First-principles data

crystal, space group, case, theory, result
AlIn₂Se₃, P1, +2.4% uniaxial strain along [010], r2SCAN+D3(BJ), calculated minimum vertical band gap 1.208 eV
In₂TiF₆, C2/m, -, HSE06, calculated minimum vertical band gap 2.213 eV; optical transition energy (median) 5.762 eV
C₄Se₆, P2₁/c, -, CAM-B3LYP, calculated minimum vertical band gap 4.533 eV
VS₂H, R3m, +3% uniaxial strain along [1-100], B1WC, calculated minimum vertical band gap 2.989 eV